## SiH2OC(CH3)(CHC(CH3)(O)) adsorbed on Ni/Si-terminated NiSi(010) (axes b < a < c)
rev-vdW-DF2 results
remark: some starts fell apart, so it may be short-lived
net Bader charge on the adsorbate: -1.85 e
work function change on adsorption (one adsorbate per 1.16 nm²): -0.76 eV
highest harmonic wavenumber of the adsorbate: 3029 cm-1

## InMe3 adsorbed on a free monolayer of WSe2, molecular adsorbate, areal density 0.66 nm⁻²
r²SCAN+rVV10 results
net Bader charge on the adsorbate: -0.04 e
vacuum level shift on adsorption: 0.15 eV

## pyridine(ads) on the bare (110) facet of Mo, molecular adsorbate, areal density 0.89 nm⁻²
r²SCAN+rVV10 results
net Bader charge on the adsorbate: -1.15 e
work function change on adsorption: -0.60 eV

## SiH3(NiPr2) on amorphous Al2O3 bearing 7.2 nm⁻² F, molecular adsorbate, areal density 0.90 nm⁻²
r²SCAN+rVV10 results
remark: one small patch, and a learned potential made the glass; the surface is metastable, as it has a lower form; a bond of the surface opens
net Bader charge on the adsorbate: 0.07 e
vacuum level shift on adsorption: -1.49 eV

## thiophene adsorbed on bare RuO2(110), molecular adsorbate, areal density 0.85 nm⁻²
r²SCAN+rVV10 results
remark: the slab's magnetism is unchecked; the slab's magnetism is probably much exaggerated
net Bader charge on the adsorbate: 1.20 e
work function change on adsorption: -1.05 eV
magnitude of the adsorbate's Hirshfeld spin moment: 0.01 μB

## Rh(PF3)2(ads) on RhAl(110) with Al/Rh termination
rev-vdW-DF2 results
net Bader charge on the adsorbate: -0.95 e
work function change on adsorption (one adsorbate per 1.01 nm²): 0.46 eV
highest harmonic wavenumber of the adsorbate: 842 cm-1

## PCl3 on H-terminated Si0.5Ge0.5(100)-(2×1), with one H per dimer atom, molecular adsorbate, areal density 0.82 nm⁻²
r²SCAN+rVV10 results
remark: one random arrangement of the alloy
net Bader charge on the adsorbate: -0.03 e
vacuum level shift on adsorption: 0.16 eV

## SiHMe(OEt)2 adsorbed on bare Cu(111), molecular adsorbate, areal density 0.67 nm⁻²
r²SCAN+rVV10 results
net Bader charge on the adsorbate: 0.01 e
work function change on adsorption: -0.87 eV

## W(NtBu)2(NMe2)2 adsorbed on a free monolayer of MoS2, coverage 0.72 per nm², intact
r²SCAN+rVV10 results
net Bader charge on the adsorbate: 0.02 e
vacuum level shift on adsorption: -0.23 eV

## SiMe3Cl adsorbed on Si(100)-(2×1), with one NH2 and one H on each dimer, and every NH2 on the same side of the row, coverage 0.85 per nm², intact
r²SCAN+rVV10 results
net Bader charge on the adsorbate: 0.00 e
vacuum level shift on adsorption: -0.48 eV

## CH3N(CH3)CH2C(ads) on NiAl(110) with Al/Ni termination
rev-vdW-DF2 results
net Bader charge on the adsorbate: -1.45 e
work function change on adsorption (one adsorbate per 0.94 nm²): -1.15 eV
highest harmonic wavenumber of the adsorbate: 3014 cm-1

## CH adsorbed on B-precovered Rh(111) with 23.8 B atoms per nm², cell cross-section 1.01 nm^2
rev-vdW-DF2 results
remark: the surface itself rearranges; the layer rearranges into a lower form than its reference
net Bader charge on the adsorbate: -1.61 e
work function change on adsorption: -0.32 eV
highest harmonic wavenumber of the adsorbate: 3045 cm-1

## CF3CO adsorbate on Ir(211)
rev-vdW-DF2 results
net Bader charge on the adsorbate: -0.44 e
work function change on adsorption (one adsorbate per 1.09 nm²): 0.34 eV
highest harmonic wavenumber of the adsorbate: 1331 cm-1

## cyclo[CH(SiH2)CHCHCHCH] adsorbed on Si-terminated tetragonal MoSi2(112)
rev-vdW-DF2 results
remark: the surface itself rearranges; some starts fell apart, so it may be short-lived
net Bader charge on the adsorbate: -2.30 e
work function change on adsorption (one adsorbate per 1.24 nm²): -0.33 eV
highest harmonic wavenumber of the adsorbate: 2969 cm-1

## AlMeCl2 adsorbed on Ru(0001), with a quarter layer of O in hcp hollows (2×2), molecular adsorbate, areal density 0.99 nm⁻²
r²SCAN+rVV10 results
net Bader charge on the adsorbate: 0.24 e
work function change on adsorption: -0.32 eV

## single B atom bound to the Al termination of γ-TiAl(110)
rev-vdW-DF2 results
net Bader charge on the adsorbate: -1.95 e
work function change on adsorption (one adsorbate per 1.37 nm²): 0.01 eV
highest harmonic wavenumber of the adsorbate: 570 cm-1

## BHBr adsorbate on W(110)
rev-vdW-DF2 results
net Bader charge on the adsorbate: -0.74 e
work function change on adsorption (one adsorbate per 1.14 nm²): -0.19 eV
highest harmonic wavenumber of the adsorbate: 1981 cm-1

## HF on the bare p(2×2)-reconstructed Ge(100) surface with buckled dimers, molecular adsorbate, areal density 0.78 nm⁻²
r²SCAN+rVV10 results
net Bader charge on the adsorbate: -0.05 e
vacuum level shift on adsorption: 0.07 eV

## HCOOH(ads) on a-SiO2, Si-CH3 site density 4.1 /nm², molecular adsorbate, areal density 0.69 nm⁻²
r²SCAN+rVV10 results
remark: one small patch, and a learned potential made the glass; at best metastable, as a reacted form is lower in r2SCAN+rVV10
net Bader charge on the adsorbate: -0.02 e
vacuum level shift on adsorption: 0.23 eV

## cyclo[CH2CH2CH2CH2CH]* on Si-terminated HfSi(210) (b < c < a setting)
rev-vdW-DF2 results
net Bader charge on the adsorbate: -0.67 e
work function change on adsorption (one adsorbate per 1.07 nm²): -0.81 eV
highest harmonic wavenumber of the adsorbate: 3011 cm-1

## NH3 on TiN(111) with the next N layer replaced by a full layer of O, molecular adsorbate, areal density 1.08 nm⁻²
r²SCAN+rVV10 results
remark: an idealized termination
net Bader charge on the adsorbate: 0.16 e
work function change on adsorption: -1.51 eV

## CH3CH2CH adsorbed on Si/Ti-terminated C54-TiSi2(131) (axes a < b < c)
rev-vdW-DF2 results
net Bader charge on the adsorbate: -1.15 e
work function change on adsorption (one adsorbate per 1.11 nm²): -0.46 eV
highest harmonic wavenumber of the adsorbate: 3020 cm-1

## (benzene)(1,3-cyclohexadiene)ruthenium adsorbed on hydroxylated anatase TiO2(001), with 4.7 terminal OH per nm², coverage 0.78 per nm², intact
r²SCAN+rVV10 results
remark: the real surface's reconstruction is left out
net Bader charge on the adsorbate: 0.09 e
vacuum level shift on adsorption: -0.70 eV

## SiI(ads) on Ti5Si3(0001) with Si/Ti termination
rev-vdW-DF2 results
remark: the program warned about an electronic state
net Bader charge on the adsorbate: -0.71 e
work function change on adsorption (one adsorbate per 1.44 nm²): -0.01 eV
highest harmonic wavenumber of the adsorbate: 389 cm-1

## Ru(acac)2(CO)2 adsorbed on Al-terminated RuAl(100) precovered with 1.9 acac per nm², 1.61 nm² cell, acac: acetylacetonate
rev-vdW-DF2 results
net Bader charge on the adsorbate: -3.36 e
work function change on adsorption: 0.45 eV
highest harmonic wavenumber of the adsorbate: 3094 cm-1

## atomic N adsorbed on hydroxylated monoclinic HfO2(001), with 7.6 bridging OH per nm², adsorbate density 0.95 nm^-2
r²SCAN+rVV10 results
remark: a bond of the surface opens
net Bader charge on the adsorbate: -0.60 e
vacuum level shift on adsorption: 0.00 eV
magnitude of the adsorbate's Hirshfeld spin moment: 0.51 μB

## SiMe3Cl adsorbed on GaN(0001), with NH2 on three in four of the top Ga atoms and NH3 on the rest, coverage 0.95 per nm², intact
r²SCAN+rVV10 results
remark: the slab has an unscreened polarization field
net Bader charge on the adsorbate: 0.00 e
vacuum level shift on adsorption: -0.39 eV

## butanal adsorbed on bare monoclinic WO3(001), molecular adsorbate, areal density 0.92 nm⁻²
r²SCAN+rVV10 results
net Bader charge on the adsorbate: 0.09 e
vacuum level shift on adsorption: -1.09 eV

## SiFN(CH3)2 on Si-terminated Mo3Si(110)
rev-vdW-DF2 results
net Bader charge on the adsorbate: -0.12 e
work function change on adsorption (one adsorbate per 1.35 nm²): -0.25 eV
highest harmonic wavenumber of the adsorbate: 3024 cm-1

## Ru(EtCp)2 adsorbed on hydroxylated rutile SnO2(110), with 4.7 terminal OH and 4.7 bridging OH per nm², coverage 0.78 per nm², intact
r²SCAN+rVV10 results
remark: the gap nearly closes, so it's sensitive to the cell and method
net Bader charge on the adsorbate: 0.12 e
vacuum level shift on adsorption: -0.48 eV

## CH3N(C)CH2CH(CH2)O adsorbate on Ni(111)
rev-vdW-DF2 results
net Bader charge on the adsorbate: -0.88 e
work function change on adsorption (one adsorbate per 0.85 nm²): -1.52 eV
highest harmonic wavenumber of the adsorbate: 3027 cm-1

## Ta(N(CH3)2)2 adsorbed on Al-terminated Al3Ta(110)
rev-vdW-DF2 results
net Bader charge on the adsorbate: -1.02 e
work function change on adsorption (one adsorbate per 1.4 nm²): -0.78 eV
highest harmonic wavenumber of the adsorbate: 2995 cm-1